Relaxed structures from a DFT study of these cases:
- a 2-atom Bi cluster on bare TaC(100)
- a single Bi adatom on bare TaC(100)
- a 3-atom Bi cluster on bare TaC(100)
- a 4-atom Bi cluster on bare TaC(100)
- a 5-atom Bi cluster on bare TaC(100)
- a 6-atom Bi cluster on bare TaC(100)

They can include metastable forms and reference structures, such as a clean host or a free molecule. Learned potentials proposed many of the starting structures, and made any amorphous part.

A slab (Bi3C52Ta52, net moment 1.1 μB), relaxed in r2SCAN+rVV10 with the first 52 atoms held:
107
Lattice="11.3545 0 0 0 11.3545 0 0 0 25.2" pbc="T T F"
C 0 0 2
Ta 2.184 0.437 2
C 4.367 0.873 2
Ta 6.551 1.31 2
C 8.734 1.747 2
Ta 10.918 2.184 2
C 1.747 2.62 2
Ta 3.93 3.057 2
C 6.114 3.494 2
Ta 8.298 3.93 2
C 10.481 4.367 2
Ta 1.31 4.804 2
C 3.494 5.24 2
Ta 5.677 5.677 2
C 7.861 6.114 2
Ta 10.044 6.551 2
C 0.873 6.987 2
Ta 3.057 7.424 2
C 5.24 7.861 2
Ta 7.424 8.298 2
C 9.608 8.734 2
Ta 0.437 9.171 2
C 2.62 9.608 2
Ta 4.804 10.044 2
C 6.987 10.481 2
Ta 9.171 10.918 2
Ta 0 0 4.227
C 2.184 0.437 4.227
Ta 4.367 0.873 4.227
C 6.551 1.31 4.227
Ta 8.734 1.747 4.227
C 10.918 2.184 4.227
Ta 1.747 2.62 4.227
C 3.93 3.057 4.227
Ta 6.114 3.494 4.227
C 8.298 3.93 4.227
Ta 10.481 4.367 4.227
C 1.31 4.804 4.227
Ta 3.494 5.24 4.227
C 5.677 5.677 4.227
Ta 7.861 6.114 4.227
C 10.044 6.551 4.227
Ta 0.873 6.987 4.227
C 3.057 7.424 4.227
Ta 5.24 7.861 4.227
C 7.424 8.298 4.227
Ta 9.608 8.734 4.227
C 0.437 9.171 4.227
Ta 2.62 9.608 4.227
C 4.804 10.044 4.227
Ta 6.987 10.481 4.227
C 9.171 10.918 4.227
Ta 2.208 0.417 6.419
Ta 6.529 1.284 6.429
Ta 10.921 2.183 6.399
Ta 3.932 3.039 6.406
Ta 8.297 3.927 6.407
Ta 1.31 4.809 6.404
Ta 5.678 5.69 6.404
Ta 10.042 6.554 6.403
Ta 3.075 7.452 6.427
Ta 7.4 8.316 6.422
Ta 0.451 9.176 6.41
Ta 4.8 10.043 6.442
Ta 9.153 10.913 6.408
C 11.353 -0.001 6.479
C 4.368 0.869 6.48
C 8.729 1.742 6.481
C 1.75 2.616 6.481
C 6.111 3.492 6.48
C 10.481 4.368 6.475
C 3.497 5.242 6.479
C 7.859 6.118 6.478
C 0.879 6.993 6.481
C 5.24 7.864 6.466
C 9.606 8.737 6.478
C 2.624 9.605 6.467
C 6.982 10.484 6.478
Ta 11.351 0.004 8.549
Ta 10.483 4.367 8.547
Ta 3.494 5.239 8.549
Ta 7.866 6.113 8.55
Ta 4.354 0.876 8.638
Ta 8.736 1.748 8.554
Ta 1.747 2.621 8.552
Ta 6.114 3.5 8.554
Ta 0.872 6.987 8.553
Ta 5.259 7.849 8.609
Ta 9.607 8.735 8.551
Ta 2.603 9.619 8.624
C 4.799 10.039 8.601
Ta 6.986 10.469 8.633
C 2.178 0.444 8.74
C 6.569 1.332 8.653
C 10.919 2.185 8.719
C 3.93 3.064 8.711
C 8.3 3.931 8.725
C 1.31 4.804 8.725
C 5.678 5.673 8.72
C 10.044 6.55 8.721
C 3.046 7.407 8.689
C 7.429 8.294 8.739
C 0.428 9.171 8.723
C 9.176 10.919 8.711
Bi 5.885 0.37 11.297
Bi 4.068 8.965 11.275
Bi 4.609 10.426 13.723

A slab (Bi3C52Ta52, net moment 1.1 μB), relaxed in r2SCAN+rVV10 with the first 52 atoms held:
107
Lattice="11.3545 0 0 0 11.3545 0 0 0 25.2" pbc="T T F"
C 0 0 2
Ta 2.184 0.437 2
C 4.367 0.873 2
Ta 6.551 1.31 2
C 8.734 1.747 2
Ta 10.918 2.184 2
C 1.747 2.62 2
Ta 3.93 3.057 2
C 6.114 3.494 2
Ta 8.298 3.93 2
C 10.481 4.367 2
Ta 1.31 4.804 2
C 3.494 5.24 2
Ta 5.677 5.677 2
C 7.861 6.114 2
Ta 10.044 6.551 2
C 0.873 6.987 2
Ta 3.057 7.424 2
C 5.24 7.861 2
Ta 7.424 8.298 2
C 9.608 8.734 2
Ta 0.437 9.171 2
C 2.62 9.608 2
Ta 4.804 10.044 2
C 6.987 10.481 2
Ta 9.171 10.918 2
Ta 0 0 4.227
C 2.184 0.437 4.227
Ta 4.367 0.873 4.227
C 6.551 1.31 4.227
Ta 8.734 1.747 4.227
C 10.918 2.184 4.227
Ta 1.747 2.62 4.227
C 3.93 3.057 4.227
Ta 6.114 3.494 4.227
C 8.298 3.93 4.227
Ta 10.481 4.367 4.227
C 1.31 4.804 4.227
Ta 3.494 5.24 4.227
C 5.677 5.677 4.227
Ta 7.861 6.114 4.227
C 10.044 6.551 4.227
Ta 0.873 6.987 4.227
C 3.057 7.424 4.227
Ta 5.24 7.861 4.227
C 7.424 8.298 4.227
Ta 9.608 8.734 4.227
C 0.437 9.171 4.227
Ta 2.62 9.608 4.227
C 4.804 10.044 4.227
Ta 6.987 10.481 4.227
C 9.171 10.918 4.227
Ta 2.178 0.436 6.406
Ta 6.568 1.337 6.421
Ta 10.889 2.202 6.428
Ta 3.944 3.058 6.405
Ta 8.298 3.931 6.446
Ta 1.296 4.802 6.405
Ta 5.707 5.659 6.428
Ta 10.027 6.523 6.421
Ta 3.063 7.425 6.406
Ta 7.43 8.282 6.409
Ta 0.437 9.166 6.402
Ta 4.804 10.049 6.402
Ta 9.165 10.933 6.409
C 11.348 0.003 6.482
C 4.369 0.877 6.48
C 8.735 1.75 6.471
C 1.743 2.622 6.481
C 6.116 3.497 6.472
C 10.479 4.364 6.472
C 3.497 5.239 6.481
C 7.861 6.111 6.471
C 0.872 6.984 6.48
C 5.247 7.858 6.482
C 9.607 8.732 6.479
C 2.62 9.608 6.475
C 6.988 10.483 6.478
Ta 2.62 9.608 8.548
Ta 4.367 0.872 8.552
Ta 8.721 1.739 8.627
Ta 1.75 2.62 8.552
Ta 6.112 3.481 8.627
C 8.298 3.931 8.602
Ta 10.484 4.38 8.628
Ta 3.491 5.24 8.552
Ta 7.873 6.122 8.629
Ta 0.874 6.989 8.552
Ta 5.24 7.862 8.555
Ta 9.609 8.735 8.551
Ta 6.986 10.48 8.55
Ta 0 11.353 8.555
C 2.184 0.436 8.726
C 6.546 1.306 8.741
C 10.936 2.169 8.673
C 3.925 3.056 8.715
C 1.316 4.804 8.715
C 5.659 5.691 8.673
C 10.049 6.555 8.741
C 3.057 7.425 8.726
C 7.424 8.305 8.716
C 0.438 9.169 8.722
C 4.803 10.046 8.722
C 9.171 10.911 8.716
Bi 9.676 3.013 11.308
Bi 6.913 4.859 11.308
Bi 8.328 3.982 13.751

A slab (Bi3C52Ta52), relaxed in RPBE with the first 52 atoms held:
107
Lattice="11.3545 0 0 0 11.3545 0 0 0 25.2" pbc="T T F"
C 0 0 2
Ta 2.184 0.437 2
C 4.367 0.873 2
Ta 6.551 1.31 2
C 8.734 1.747 2
Ta 10.918 2.184 2
C 1.747 2.62 2
Ta 3.93 3.057 2
C 6.114 3.494 2
Ta 8.298 3.93 2
C 10.481 4.367 2
Ta 1.31 4.804 2
C 3.494 5.24 2
Ta 5.677 5.677 2
C 7.861 6.114 2
Ta 10.044 6.551 2
C 0.873 6.987 2
Ta 3.057 7.424 2
C 5.24 7.861 2
Ta 7.424 8.298 2
C 9.608 8.734 2
Ta 0.437 9.171 2
C 2.62 9.608 2
Ta 4.804 10.044 2
C 6.987 10.481 2
Ta 9.171 10.918 2
Ta 0 0 4.227
C 2.184 0.437 4.227
Ta 4.367 0.873 4.227
C 6.551 1.31 4.227
Ta 8.734 1.747 4.227
C 10.918 2.184 4.227
Ta 1.747 2.62 4.227
C 3.93 3.057 4.227
Ta 6.114 3.494 4.227
C 8.298 3.93 4.227
Ta 10.481 4.367 4.227
C 1.31 4.804 4.227
Ta 3.494 5.24 4.227
C 5.677 5.677 4.227
Ta 7.861 6.114 4.227
C 10.044 6.551 4.227
Ta 0.873 6.987 4.227
C 3.057 7.424 4.227
Ta 5.24 7.861 4.227
C 7.424 8.298 4.227
Ta 9.608 8.734 4.227
C 0.437 9.171 4.227
Ta 2.62 9.608 4.227
C 4.804 10.044 4.227
Ta 6.987 10.481 4.227
C 9.171 10.918 4.227
Ta 10.924 2.183 6.429
Ta 3.935 3.038 6.434
Ta 8.297 3.928 6.428
Ta 1.311 4.81 6.432
Ta 5.674 5.69 6.436
Ta 10.04 6.551 6.435
Ta 0.454 9.175 6.436
Ta 9.156 10.912 6.431
C 0.001 0 6.506
Ta 2.212 0.418 6.451
C 4.369 0.872 6.512
Ta 6.527 1.284 6.459
C 8.732 1.743 6.507
C 1.751 2.619 6.508
C 6.113 3.492 6.503
C 10.481 4.366 6.502
C 3.494 5.244 6.503
C 7.857 6.117 6.502
C 0.875 6.991 6.505
Ta 3.07 7.458 6.455
C 5.238 7.868 6.528
Ta 7.396 8.313 6.47
C 9.604 8.735 6.5
C 2.621 9.609 6.512
Ta 4.791 10.053 6.497
C 6.979 10.478 6.529
Ta -0.001 0.001 8.6
Ta 8.732 1.739 8.604
Ta 1.75 2.623 8.604
Ta 6.118 3.498 8.6
Ta 10.482 4.362 8.602
Ta 3.498 5.245 8.598
Ta 7.863 6.116 8.603
Ta 0.873 6.983 8.605
Ta 9.608 8.733 8.597
Ta 4.359 0.887 8.717
Ta 5.233 7.866 8.709
C 7.456 8.274 8.739
Ta 2.602 9.608 8.718
C 4.79 10.054 8.701
Ta 6.977 10.484 8.707
C 2.168 0.448 8.782
C 6.569 1.324 8.77
C 10.919 2.184 8.791
C 3.929 3.069 8.788
C 8.299 3.926 8.787
C 1.309 4.806 8.791
C 5.677 5.676 8.798
C 10.043 6.547 8.791
C 3.05 7.405 8.769
C 0.426 9.17 8.79
C 9.171 10.917 8.798
Bi 6.218 9.058 11.548
Bi 4.837 0.466 11.768
Bi 3.148 9.353 11.778

A slab (Bi3C52Ta52), relaxed in PBEsol with the first 52 atoms held:
107
Lattice="11.3545 0 0 0 11.3545 0 0 0 25.2" pbc="T T F"
C 0 0 2
Ta 2.184 0.437 2
C 4.367 0.873 2
Ta 6.551 1.31 2
C 8.734 1.747 2
Ta 10.918 2.184 2
C 1.747 2.62 2
Ta 3.93 3.057 2
C 6.114 3.494 2
Ta 8.298 3.93 2
C 10.481 4.367 2
Ta 1.31 4.804 2
C 3.494 5.24 2
Ta 5.677 5.677 2
C 7.861 6.114 2
Ta 10.044 6.551 2
C 0.873 6.987 2
Ta 3.057 7.424 2
C 5.24 7.861 2
Ta 7.424 8.298 2
C 9.608 8.734 2
Ta 0.437 9.171 2
C 2.62 9.608 2
Ta 4.804 10.044 2
C 6.987 10.481 2
Ta 9.171 10.918 2
Ta 0 0 4.227
C 2.184 0.437 4.227
Ta 4.367 0.873 4.227
C 6.551 1.31 4.227
Ta 8.734 1.747 4.227
C 10.918 2.184 4.227
Ta 1.747 2.62 4.227
C 3.93 3.057 4.227
Ta 6.114 3.494 4.227
C 8.298 3.93 4.227
Ta 10.481 4.367 4.227
C 1.31 4.804 4.227
Ta 3.494 5.24 4.227
C 5.677 5.677 4.227
Ta 7.861 6.114 4.227
C 10.044 6.551 4.227
Ta 0.873 6.987 4.227
C 3.057 7.424 4.227
Ta 5.24 7.861 4.227
C 7.424 8.298 4.227
Ta 9.608 8.734 4.227
C 0.437 9.171 4.227
Ta 2.62 9.608 4.227
C 4.804 10.044 4.227
Ta 6.987 10.481 4.227
C 9.171 10.918 4.227
Ta 2.212 0.419 6.405
Ta 6.528 1.286 6.412
Ta 10.922 2.183 6.389
Ta 3.935 3.038 6.393
Ta 8.298 3.93 6.388
Ta 1.31 4.808 6.39
Ta 5.673 5.691 6.395
Ta 10.04 6.551 6.392
Ta 3.07 7.457 6.41
Ta 7.397 8.314 6.427
Ta 0.452 9.175 6.395
Ta 4.791 10.054 6.443
Ta 9.155 10.911 6.391
C 0.002 0 6.463
C 4.369 0.872 6.464
C 8.73 1.743 6.463
C 1.751 2.617 6.464
C 6.114 3.493 6.46
C 10.481 4.367 6.459
C 3.494 5.244 6.459
C 7.856 6.118 6.459
C 0.875 6.99 6.46
C 5.237 7.869 6.476
C 9.604 8.735 6.457
C 2.622 9.608 6.464
C 6.979 10.479 6.476
Ta -0.001 -0.001 8.524
Ta 8.732 1.742 8.526
Ta 1.749 2.621 8.527
Ta 6.118 3.499 8.522
Ta 10.482 4.362 8.523
Ta 3.497 5.243 8.522
Ta 7.864 6.118 8.527
Ta 0.874 6.981 8.525
Ta 9.609 8.733 8.522
Ta 4.358 0.887 8.616
Ta 5.227 7.866 8.611
Ta 2.603 9.607 8.616
C 4.791 10.054 8.608
Ta 6.978 10.493 8.61
C 2.171 0.446 8.695
C 6.57 1.327 8.679
C 10.919 2.183 8.697
C 3.93 3.067 8.699
C 8.299 3.928 8.694
C 1.308 4.804 8.696
C 5.675 5.678 8.703
C 10.044 6.546 8.695
C 3.047 7.402 8.678
C 7.459 8.272 8.662
C 0.429 9.169 8.7
C 9.171 10.918 8.705
Bi 6.308 9.06 11.318
Bi 4.907 0.385 11.573
Bi 3.288 9.278 11.566

A slab (Bi3C52Ta52), relaxed in RPBE with the first 52 atoms held:
107
Lattice="11.3545 0 0 0 11.3545 0 0 0 25.2" pbc="T T F"
C 0 0 2
Ta 2.184 0.437 2
C 4.367 0.873 2
Ta 6.551 1.31 2
C 8.734 1.747 2
Ta 10.918 2.184 2
C 1.747 2.62 2
Ta 3.93 3.057 2
C 6.114 3.494 2
Ta 8.298 3.93 2
C 10.481 4.367 2
Ta 1.31 4.804 2
C 3.494 5.24 2
Ta 5.677 5.677 2
C 7.861 6.114 2
Ta 10.044 6.551 2
C 0.873 6.987 2
Ta 3.057 7.424 2
C 5.24 7.861 2
Ta 7.424 8.298 2
C 9.608 8.734 2
Ta 0.437 9.171 2
C 2.62 9.608 2
Ta 4.804 10.044 2
C 6.987 10.481 2
Ta 9.171 10.918 2
Ta 0 0 4.227
C 2.184 0.437 4.227
Ta 4.367 0.873 4.227
C 6.551 1.31 4.227
Ta 8.734 1.747 4.227
C 10.918 2.184 4.227
Ta 1.747 2.62 4.227
C 3.93 3.057 4.227
Ta 6.114 3.494 4.227
C 8.298 3.93 4.227
Ta 10.481 4.367 4.227
C 1.31 4.804 4.227
Ta 3.494 5.24 4.227
C 5.677 5.677 4.227
Ta 7.861 6.114 4.227
C 10.044 6.551 4.227
Ta 0.873 6.987 4.227
C 3.057 7.424 4.227
Ta 5.24 7.861 4.227
C 7.424 8.298 4.227
Ta 9.608 8.734 4.227
C 0.437 9.171 4.227
Ta 2.62 9.608 4.227
C 4.804 10.044 4.227
Ta 6.987 10.481 4.227
C 9.171 10.918 4.227
Ta 10.922 2.183 6.436
Ta 3.934 3.045 6.438
Ta 8.297 3.925 6.432
Ta 1.31 4.806 6.428
Ta 5.674 5.697 6.434
Ta 10.039 6.552 6.43
Ta 0.452 9.177 6.433
Ta 9.155 10.913 6.435
C 0.004 -0.001 6.499
Ta 2.21 0.421 6.468
C 4.37 0.867 6.53
Ta 6.538 1.277 6.453
C 8.732 1.743 6.504
C 1.751 2.618 6.501
C 6.114 3.491 6.503
C 10.48 4.368 6.502
C 3.494 5.242 6.501
C 7.857 6.116 6.507
C 0.876 6.991 6.507
Ta 3.079 7.449 6.461
C 5.239 7.862 6.514
Ta 7.396 8.316 6.452
C 9.607 8.735 6.506
C 2.628 9.611 6.529
Ta 4.816 10.037 6.494
C 6.987 10.48 6.514
Ta 0 0.002 8.597
Ta 8.736 1.751 8.602
Ta 1.744 2.619 8.602
Ta 6.11 3.491 8.598
Ta 10.48 4.37 8.602
Ta 3.489 5.236 8.598
Ta 7.859 6.112 8.604
Ta 0.875 6.994 8.605
Ta 9.61 8.735 8.6
C 2.152 0.459 8.74
Ta 4.374 0.87 8.709
Ta 5.249 7.848 8.716
Ta 2.631 9.604 8.707
C 4.819 10.035 8.695
Ta 7.004 10.482 8.719
C 6.558 1.327 8.77
C 10.919 2.187 8.792
C 3.93 3.058 8.797
C 8.299 3.929 8.792
C 1.309 4.808 8.789
C 5.678 5.665 8.788
C 10.043 6.551 8.791
C 3.039 7.41 8.768
C 7.438 8.286 8.78
C 0.437 9.172 8.798
C 9.181 10.92 8.789
Bi 3.431 11.049 11.555
Bi 4.746 8.254 11.757
Bi 6.48 10.683 11.793

A slab (Bi3C52Ta52), relaxed in PBEsol with the first 52 atoms held:
107
Lattice="11.3545 0 0 0 11.3545 0 0 0 25.2" pbc="T T F"
C 0 0 2
Ta 2.184 0.437 2
C 4.367 0.873 2
Ta 6.551 1.31 2
C 8.734 1.747 2
Ta 10.918 2.184 2
C 1.747 2.62 2
Ta 3.93 3.057 2
C 6.114 3.494 2
Ta 8.298 3.93 2
C 10.481 4.367 2
Ta 1.31 4.804 2
C 3.494 5.24 2
Ta 5.677 5.677 2
C 7.861 6.114 2
Ta 10.044 6.551 2
C 0.873 6.987 2
Ta 3.057 7.424 2
C 5.24 7.861 2
Ta 7.424 8.298 2
C 9.608 8.734 2
Ta 0.437 9.171 2
C 2.62 9.608 2
Ta 4.804 10.044 2
C 6.987 10.481 2
Ta 9.171 10.918 2
Ta 0 0 4.227
C 2.184 0.437 4.227
Ta 4.367 0.873 4.227
C 6.551 1.31 4.227
Ta 8.734 1.747 4.227
C 10.918 2.184 4.227
Ta 1.747 2.62 4.227
C 3.93 3.057 4.227
Ta 6.114 3.494 4.227
C 8.298 3.93 4.227
Ta 10.481 4.367 4.227
C 1.31 4.804 4.227
Ta 3.494 5.24 4.227
C 5.677 5.677 4.227
Ta 7.861 6.114 4.227
C 10.044 6.551 4.227
Ta 0.873 6.987 4.227
C 3.057 7.424 4.227
Ta 5.24 7.861 4.227
C 7.424 8.298 4.227
Ta 9.608 8.734 4.227
C 0.437 9.171 4.227
Ta 2.62 9.608 4.227
C 4.804 10.044 4.227
Ta 6.987 10.481 4.227
C 9.171 10.918 4.227
Ta 2.216 0.418 6.43
Ta 10.915 2.185 6.388
Ta 3.933 3.044 6.397
Ta 8.299 3.922 6.396
Ta 1.312 4.806 6.391
Ta 5.672 5.68 6.398
Ta 10.056 6.548 6.394
Ta 7.41 8.303 6.387
Ta 0.455 9.178 6.396
Ta 4.807 10.042 6.439
Ta 9.157 10.919 6.393
C 0 0.001 6.457
C 4.366 0.865 6.454
Ta 6.522 1.284 6.451
C 8.731 1.743 6.46
C 1.747 2.619 6.459
C 6.112 3.488 6.469
C 10.483 4.365 6.457
C 3.494 5.239 6.46
C 7.863 6.112 6.457
C 0.882 6.993 6.471
Ta 3.067 7.46 6.451
C 5.239 7.86 6.465
C 9.612 8.735 6.459
C 2.629 9.616 6.452
C 6.984 10.48 6.467
Ta 11.351 0.007 8.524
Ta 8.746 1.753 8.531
Ta 1.734 2.611 8.529
Ta 6.116 3.522 8.541
Ta 10.483 4.364 8.523
Ta 3.484 5.22 8.531
Ta 7.88 6.113 8.519
Ta 0.848 6.981 8.545
Ta 9.613 8.734 8.52
Ta 4.337 0.88 8.611
Ta 5.29 7.843 8.593
Ta 2.614 9.636 8.607
C 4.825 10.028 8.598
Ta 7.009 10.437 8.595
C 2.14 0.468 8.655
C 6.577 1.331 8.688
C 10.919 2.19 8.704
C 3.928 3.06 8.705
C 8.302 3.929 8.696
C 1.309 4.806 8.693
C 5.686 5.665 8.701
C 10.044 6.548 8.709
C 3.042 7.394 8.691
C 7.435 8.287 8.717
C 0.431 9.172 8.692
C 9.182 10.912 8.695
Bi 6.206 0.666 11.032
Bi 3.516 7.983 11.026
Bi 3.266 11.073 11.324

A slab (Bi4C52Ta52), relaxed in r2SCAN+rVV10 with the first 52 atoms held:
108
Lattice="11.3545 0 0 0 11.3545 0 0 0 25.2" pbc="T T F"
C 0 0 2
Ta 2.184 0.437 2
C 4.367 0.873 2
Ta 6.551 1.31 2
C 8.734 1.747 2
Ta 10.918 2.184 2
C 1.747 2.62 2
Ta 3.93 3.057 2
C 6.114 3.494 2
Ta 8.298 3.93 2
C 10.481 4.367 2
Ta 1.31 4.804 2
C 3.494 5.24 2
Ta 5.677 5.677 2
C 7.861 6.114 2
Ta 10.044 6.551 2
C 0.873 6.987 2
Ta 3.057 7.424 2
C 5.24 7.861 2
Ta 7.424 8.298 2
C 9.608 8.734 2
Ta 0.437 9.171 2
C 2.62 9.608 2
Ta 4.804 10.044 2
C 6.987 10.481 2
Ta 9.171 10.918 2
Ta 0 0 4.227
C 2.184 0.437 4.227
Ta 4.367 0.873 4.227
C 6.551 1.31 4.227
Ta 8.734 1.747 4.227
C 10.918 2.184 4.227
Ta 1.747 2.62 4.227
C 3.93 3.057 4.227
Ta 6.114 3.494 4.227
C 8.298 3.93 4.227
Ta 10.481 4.367 4.227
C 1.31 4.804 4.227
Ta 3.494 5.24 4.227
C 5.677 5.677 4.227
Ta 7.861 6.114 4.227
C 10.044 6.551 4.227
Ta 0.873 6.987 4.227
C 3.057 7.424 4.227
Ta 5.24 7.861 4.227
C 7.424 8.298 4.227
Ta 9.608 8.734 4.227
C 0.437 9.171 4.227
Ta 2.62 9.608 4.227
C 4.804 10.044 4.227
Ta 6.987 10.481 4.227
C 9.171 10.918 4.227
Ta 2.215 0.419 6.424
Ta 6.531 1.282 6.409
Ta 10.927 2.174 6.389
Ta 3.936 3.037 6.402
Ta 8.293 3.924 6.388
Ta 1.308 4.813 6.393
Ta 5.67 5.695 6.396
Ta 10.041 6.564 6.408
Ta 3.061 7.452 6.438
Ta 7.399 8.328 6.413
Ta 4.811 10.061 6.444
Ta 9.154 10.901 6.413
C 4.367 0.872 6.482
C 8.733 1.74 6.484
C 1.752 2.618 6.481
C 6.113 3.493 6.48
C 10.478 4.368 6.476
C 3.492 5.245 6.479
C 7.855 6.119 6.481
C 0.874 6.991 6.489
C 5.232 7.871 6.498
C 9.602 8.733 6.482
Ta 0.452 9.173 6.45
C 2.629 9.608 6.508
C 6.985 10.481 6.477
C 0.006 11.35 6.494
Ta 8.73 1.744 8.548
Ta 1.745 2.631 8.547
Ta 6.116 3.494 8.546
Ta 10.465 4.358 8.541
Ta 3.501 5.237 8.547
Ta 7.847 6.112 8.549
Ta 11.35 0.041 8.588
Ta 0.88 6.937 8.596
Ta 5.245 7.872 8.642
Ta 9.56 8.719 8.582
C 0.435 9.172 8.601
C 4.818 10.063 8.622
Ta 6.99 10.501 8.649
C 2.174 0.446 8.699
Ta 4.365 0.895 8.659
C 6.564 1.329 8.705
C 10.917 2.185 8.734
C 3.926 3.065 8.726
C 8.294 3.934 8.721
C 1.304 4.803 8.733
C 5.669 5.679 8.732
C 10.028 6.537 8.696
C 3.033 7.392 8.666
C 7.435 8.277 8.705
Ta 2.666 9.617 8.691
C 9.172 10.927 8.7
Bi 0.363 9.134 10.894
Bi 3.966 8.687 11.463
Bi 6.705 10.044 11.606
Bi 4.264 0.35 11.67

A slab (Bi4C52Ta52), relaxed in r2SCAN+rVV10 with the first 52 atoms held:
108
Lattice="11.3545 0 0 0 11.3545 0 0 0 25.2" pbc="T T F"
C 0 0 2
Ta 2.184 0.437 2
C 4.367 0.873 2
Ta 6.551 1.31 2
C 8.734 1.747 2
Ta 10.918 2.184 2
C 1.747 2.62 2
Ta 3.93 3.057 2
C 6.114 3.494 2
Ta 8.298 3.93 2
C 10.481 4.367 2
Ta 1.31 4.804 2
C 3.494 5.24 2
Ta 5.677 5.677 2
C 7.861 6.114 2
Ta 10.044 6.551 2
C 0.873 6.987 2
Ta 3.057 7.424 2
C 5.24 7.861 2
Ta 7.424 8.298 2
C 9.608 8.734 2
Ta 0.437 9.171 2
C 2.62 9.608 2
Ta 4.804 10.044 2
C 6.987 10.481 2
Ta 9.171 10.918 2
Ta 0 0 4.227
C 2.184 0.437 4.227
Ta 4.367 0.873 4.227
C 6.551 1.31 4.227
Ta 8.734 1.747 4.227
C 10.918 2.184 4.227
Ta 1.747 2.62 4.227
C 3.93 3.057 4.227
Ta 6.114 3.494 4.227
C 8.298 3.93 4.227
Ta 10.481 4.367 4.227
C 1.31 4.804 4.227
Ta 3.494 5.24 4.227
C 5.677 5.677 4.227
Ta 7.861 6.114 4.227
C 10.044 6.551 4.227
Ta 0.873 6.987 4.227
C 3.057 7.424 4.227
Ta 5.24 7.861 4.227
C 7.424 8.298 4.227
Ta 9.608 8.734 4.227
C 0.437 9.171 4.227
Ta 2.62 9.608 4.227
C 4.804 10.044 4.227
Ta 6.987 10.481 4.227
C 9.171 10.918 4.227
Ta 2.166 0.404 6.419
Ta 6.559 1.312 6.401
Ta 10.923 2.159 6.405
Ta 3.932 3.048 6.401
Ta 8.296 3.939 6.401
Ta 1.305 4.83 6.405
Ta 5.668 5.676 6.401
Ta 10.063 6.584 6.42
Ta 3.024 7.442 6.419
Ta 7.449 8.303 6.405
Ta 0.437 9.171 6.435
Ta 4.779 10.039 6.405
Ta 9.203 10.9 6.419
C 0.002 0 6.491
C 4.364 0.868 6.481
C 8.74 1.744 6.481
C 1.746 2.619 6.479
C 6.114 3.494 6.476
C 10.482 4.369 6.479
C 3.488 5.243 6.481
C 7.864 6.12 6.48
C 0.871 6.988 6.491
C 5.239 7.861 6.479
C 9.608 8.736 6.491
C 2.62 9.605 6.491
C 6.989 10.48 6.479
Ta 4.369 0.872 8.549
Ta 8.735 1.749 8.549
Ta 1.747 2.623 8.545
Ta 6.114 3.494 8.548
Ta 10.481 4.365 8.546
Ta 3.492 5.239 8.549
Ta 7.859 6.115 8.549
Ta 5.243 7.861 8.545
Ta 6.985 10.481 8.546
Ta 0.004 -0.001 8.655
C 2.196 0.452 8.696
C 6.551 1.312 8.723
C 10.916 2.199 8.701
C 3.931 3.056 8.723
C 8.296 3.932 8.723
C 1.312 4.787 8.699
C 5.676 5.677 8.723
C 10.032 6.535 8.695
Ta 0.869 6.991 8.658
C 3.073 7.412 8.695
C 7.408 8.296 8.7
Ta 9.61 8.739 8.657
C 0.437 9.17 8.658
Ta 2.618 9.604 8.656
C 4.82 10.047 8.7
C 9.155 10.93 8.696
Bi 0.869 7.078 11.703
Bi 9.72 8.715 11.702
Bi 2.504 9.581 11.7
Bi 0.002 11.216 11.698
